First-principles data

gaseous WBr⁻, quintet, anion of: tungsten monobromide / ωB97X-D3(BJ) (remark: a ground state's spin is unsure) / Hirshfeld charge on W: -0.59 e / Hirshfeld charge on Br: -0.41 e / spin population (Hirshfeld) of the tungsten atom: 3.89 / spin population (Hirshfeld) of the bromine atom: 0.11